[r2SCAN meta-GGA] rhombohedral ordered CdGa0.5In1.5O4 (R-3m, rhombohedral): E_f = -1.75 eV per atom
[DFT (PBEsol)] hexagonal Rh2Cu3Al3 (P-6m2, hexagonal) (remark: doubtful: it includes the strain energy of another functional's geometry): E_f = -0.34 eV per atom